adsorbate-free Si(001)-(2×1) strained biaxially by −3.0% in the surface plane, reaction BH3(g) → BH2* + H* (dissociative adsorption) at the two atoms of one dimer (bare Si and bare Si), 2.22 nm² supercell by r2SCAN+rVV10 -> length of the new B-Si bond in the product 1.94 Å, length of the new H-Si bond in the product 1.50 Å
clean Si$_{0.5}$Ge$_{0.5}$(001)-(2×1) with a$_{in}$-plane = a_Si (ε = −2.0%), reaction BH3(g) → BH2* + H* (dissociative adsorption; BH2 goes to the Si atom and H to the Ge atom) at the two atoms of one dimer (bare Si and bare Ge), 2.36 nm² supercell by r2SCAN+rVV10 (remark: one random arrangement of the alloy) -> length of the new B-Si bond in the product 1.94 Å, length of the new H-Ge bond in the product 1.54 Å
otherwise hydrogen-terminated silicon (001)-(2×1) with one antimony atom just below the adsorption site, reaction B2H6(g) → BH3* + BH3(g) (dissociative adsorption) at the two atoms of one dimer (bare Si and bare Si), 2.36 nm² supercell by r2SCAN+rVV10 -> length of the new B-Si bond in the product 2.03 Å